DFT-PBEsol predicts that YRh2Ga2 (space group Cmme) has an electronic density of states near the Fermi level (within about 0.4 eV) of 0.509 states/eV per atom. DFT-r2SCAN predicts that substitutional palladium on the nickel site in SrNi2Al9 (space group P6/mmm) (1 out of 12) has an electronic density of states near the Fermi level (within about 0.4 eV) of 0.325 states/eV per atom. DFT-r2SCAN gives Ba4Mg3 (space group Cmmm) an electronic density of states near the Fermi level (within about 0.4 eV) of 1.325 states/eV per atom. r2SCAN+D3(BJ) predicts that C54 TiSi2 (space group Fddd) has an electronic density of states near the Fermi level (within about 0.4 eV) of 0.347 states/eV per atom. DFT-r2SCAN gives Ra2LuMoO6 (space group I4/mmm) an electronic density of states near the Fermi level (within about 0.4 eV) of 0.424 states/eV per atom. DFT-r2SCAN gives a neutral C-on-Si antisite (next to 3 C and 1 Ge) in Si4C3Ge (space group Pm) (32-atom cell) (remark: doubtful: a reported test of magnetic order or of stability may not show what is said of it) an electronic density of states near the Fermi level (within about 0.4 eV) of 0.064 states/eV per atom. DFT-PBEsol predicts that substitutional copper on the ruthenium site in Ru2NiB2 (space group P4/mbm) (1 out of 16) has an electronic density of states near the Fermi level (within about 0.4 eV) of 0.627 states/eV per atom. DFT-PBEsol gives substitutional silver on the iridium site (13-fold site) in HfIr5Al4 (space group P4/mmm) (1 out of 20) an electronic density of states near the Fermi level (within about 0.4 eV) of 0.232 states/eV per atom. MGGAC predicts that a neutral gold vacancy in MgPtPdAu (space group Pmmm) (periodic cell with 32 atoms) has an electronic density of states near the Fermi level (within about 0.4 eV) of 0.472 states/eV per atom. DFT-PBEsol gives CoCrFeO4 (space group Imma) (remark: not the ground state) an electronic density of states near the Fermi level (within about 0.4 eV) of 0.614 states/eV per atom, a spin polarization near E_F of -41.06 % and a largest single-site spin moment (m_max) of 3.309 μ_B. HISS gives Ca2Pt3AgGe4 (space group P-4m2) an electronic density of states near the Fermi level (within about 0.4 eV) of 0.332 states/eV per atom. DFT-HSE06 gives a neutral magnesium vacancy (8-fold site) in Sr2Mg6Zn3 (space group P31m) (periodic cell with 33 atoms) an electronic density of states near the Fermi level (within about 0.4 eV) of 0.525 states/eV per atom. HSE12 predicts that substitutional tin on the silicon site in Ca2Pd6Si (space group R-3m) (1 out of 4) has an electronic density of states near the Fermi level (within about 0.4 eV) of 0.180 states/eV per atom. HISS predicts that a neutral Zr-on-Sb antisite in Zr6GeSb2 (space group P31m) (27-atom cell) has an electronic density of states near the Fermi level (within about 0.4 eV) of 0.447 states/eV per atom. DFT-r2SCAN gives a neutral Ba vacancy (next to 7 Ba and 1 Sr) in Ba8Sr2Ca (space group P-1) (33-atom cell) an electronic density of states near the Fermi level (within about 0.4 eV) of 1.513 states/eV per atom. SCAN+rVV10 predicts that Mo substituting for V in V2W (space group Fd-3m) (1 in 16) has an electronic density of states near the Fermi level (within about 0.4 eV) of 0.717 states/eV per atom.